According to Stillinger-Weber (force field), Zn2SSe [P3m1] (-1% strain applied along the [11-20] axis) has a lowest optical phonon at the zone centre (negative if imaginary) of 97.79 cm⁻¹. According to r²SCAN+rVV10, La2MnSnO6 [Fm-3m] (under an applied pressure of 10 GPa) has a density of states within about 0.2 eV of the Fermi level of 0.239 states/eV per atom, a spin polarisation near the Fermi level of 44.48 % and a largest spin moment on one atom of 3.769 μB. At the PBEsol level, Hf2TiWO8 [Pmmm] (uniaxial ε_[100] = +2.4%, ε_⊥ = 0) shows a density of states within about 0.4 eV of the Fermi level of 0.398 states/eV per atom, a spin polarisation near the Fermi level of 29.00 %, a largest spin moment on one atom of 0.708 μB, an energy relative to the unstrained cell of 8.549 meV/atom and a uniaxial stress, positive in tension of 9.864 GPa. As measured, Ge (Fd-3m) has a shear modulus of 53.82 GPa (298 K, quasi-isotropic), a Young's modulus of 130 GPa, a C44 of 66.8 GPa (single crystal, 298 K), a transverse speed of sound of 3.1 km/s (293 K) and a Debye temperature of 362 K. At the vdW-DF2 level, diamond-cubic germanium shows a density of states within about 0.2 eV of the Fermi level of 0.094 states/eV per atom, a shear modulus (Hill average) of 35.70 GPa, a Young's modulus (Hill average) of 84.80 GPa, an elastic constant C44 of 44.67 GPa, a transverse speed of sound in a polycrystal of 2.830 km/s and an elastic Debye temperature of 309.4 K. At the PET-MAD-S 1.6+D3(BJ) (machine-learned potential) level, WMoS2Se2 [Cm] (+1.6% strain applied along the [010] axis) shows an energy relative to the unstrained cell of 2.825 meV/atom and a uniaxial stress, positive in tension of 2.983 GPa. According to rigid-ion Morse (force field), MgZn2O3 [P3m1] (+3% equibiaxial strain in (10-10)) has an energy relative to the unstrained cell of 9.699 meV/atom and a mean in-plane stress, positive in tension of 4.486 GPa. At the LDA level, TaNb2CN2 [C2] (remark: doubtful: the k-mesh, or the interpolation on it, may be too coarse) shows a density of states within about 0.2 eV of the Fermi level of 0.423 states/eV per atom. According to PET-OMAD-S (machine-learned potential), W3Mo2 [C2/m] (-1% equibiaxial strain in (010)) has an energy relative to the unstrained cell of 4.131 meV/atom and a mean in-plane stress, positive in tension of -4.391 GPa. At the LDA level, Y6AlC2Pb [P4/mmm] shows a density of states at the Fermi level of 0.314 states/eV per atom. At the AM05 level, InGaN2 [P3m1] (-3% equibiaxial strain in (11-20)) shows a volume of 13.2 Å³ per atom. At the PBE0 level, B3AlIn2N6 [P31m] shows a calculated band gap of 3.93 eV. At the PBE level, Mg3Hg3Se5S [Cm] (+1.5% equibiaxial strain in (001)) shows a volume of 28.6 Å³ per atom.